First-principles data

K2CuNbSe4 in Fddd was studied in r2SCAN+rVV10, where its average on-site force constant of K equals 20 N/m, its average on-site force constant of Cu equals 80 N/m, its average on-site force constant of Nb equals 365 N/m and its average on-site force constant of Se equals 121 N/m.
CsCa(NO2)3 in R3 was studied in r2SCAN, where its electron Fröhlich coupling constant equals 9.37, its hole–LO-phonon Fröhlich coupling αh equals 10.8 and its effective LO phonon energy ħω_LO equals 30 meV.